Calculated properties

| compound | space group | case | theory | remark | result |
|---|---|---|---|---|---|
| hexagonal YOs3B2 | P6/mmm | - | BEEF-vdW | - | electronic density of states near the Fermi level (within about 0.4 eV) 0.609 states/eV per atom |
| hexagonal BaPtCu | P-6m2 | neutral missing Cu atom (v_Cu), 24 atoms/cell | GGA-PBEsol | - | electronic density of states near the Fermi level (within about 0.4 eV) 0.427 states/eV per atom |
| hexagonal ScHfZr6 | P-6m2 | neutral native Zr interstitial (Zr_i), 24 atoms/cell | GGA-PBEsol | - | electronic density of states near the Fermi level (within about 0.4 eV) 1.097 states/eV per atom |
| MAX-phase Nb2GaC | - | Ge at the Ga position (Ge_Ga), 1/8 substitution | LDA | - | electronic density of states near the Fermi level (within about 0.4 eV) 0.424 states/eV per atom |
| tetragonal Ru4Ir5 | I4/mmm | neutral missing Ir atom (v_Ir) (next to 6 Ir and 6 Ru), 27 atoms/cell | r²SCAN+SOC | - | electronic density of states near the Fermi level (within about 0.4 eV) 0.954 states/eV per atom |
| trigonal Y3Pd2Sn3 | P31m | Co at the Pd position (Co_Pd), 1/6 substitution | HSE06 | - | electronic density of states near the Fermi level (within about 0.4 eV) 0.379 states/eV per atom |
| monoclinic MgPd7Sb2As2 | C2/m | Pb at the As position (Pb_As), 1/8 substitution | HSE06 | - | electronic density of states near the Fermi level (within about 0.4 eV) 0.361 states/eV per atom |
| orthorhombic Ti3Pd4Al | Pmma | neutral missing Al atom (v_Al), 32 atoms/cell | r²SCAN | - | electronic density of states near the Fermi level (within about 0.4 eV) 0.789 states/eV per atom; near-EF spin polarization 22.68 %; total magnetization of the cell 8.976 Bohr magnetons; maximum spin magnetic moment on a single atom 0.764 Bohr magnetons |
| orthorhombic VWGeSi3 | Amm2 | - | r²SCAN+rVV10 | - | electronic density of states near the Fermi level (within about 0.4 eV) 0.312 states/eV per atom |
| tetragonal NbIr2Co | P4/mmm | Mn at the Co position (Mn_Co), 1/8 substitution | r²SCAN | doubtful | electronic density of states near the Fermi level (within about 0.4 eV) 0.532 states/eV per atom; near-EF spin polarization -3.17 %; total magnetization of the cell 4.25 Bohr magnetons; maximum spin magnetic moment on a single atom 3.459 Bohr magnetons |
| trigonal ordered WVS2.5Se1.5 | P3m1 | - | rVV10 | - | electronic density of states near the Fermi level (within about 0.4 eV) 0.247 states/eV per atom; near-EF spin polarization -36.47 %; Voigt–Reuss–Hill shear modulus 30.10 GPa; VRH-averaged elastic modulus E 75.65 GPa; elastic stiffness c11 179.5 GPa; elastic stiffness c12 46.55 GPa |
| tetragonal Nb5Pd2 | I4/mmm | neutral interstitial H (H_i), 35 atoms/cell | GGA-PBEsol | - | electronic density of states near the Fermi level (within about 0.4 eV) 0.868 states/eV per atom |
| cubic BaCa3Pd | Pm-3m | - | HSE06 | - | electronic density of states near the Fermi level (within about 0.4 eV) 0.749 states/eV per atom |
| monoclinic Y6ZnTe3S2 | C2/m | Se at the S position (Se_S), 1/6 substitution | BEEF-vdW | - | electronic density of states near the Fermi level (within about 0.4 eV) 0.444 states/eV per atom |
| trigonal Ba3RuCu2O9 | P-3m1 | neutral missing O atom (v_O) (next to 1 Cu and 1 Ru), 30 atoms/cell | GGA-PBEsol | - | electronic density of states near the Fermi level (within about 0.4 eV) 0.450 states/eV per atom; near-EF spin polarization 35.38 %; total magnetization of the cell 3.413 Bohr magnetons; maximum spin magnetic moment on a single atom 0.891 Bohr magnetons |
| B11 TiAg | P4/nmm | Fe at the Ag position (Fe_Ag), 1/16 substitution | HSE06 | - | electronic density of states near the Fermi level (within about 0.4 eV) 0.318 states/eV per atom; near-EF spin polarization -4.53 %; total magnetization of the cell 3.012 Bohr magnetons; maximum spin magnetic moment on a single atom 3.208 Bohr magnetons |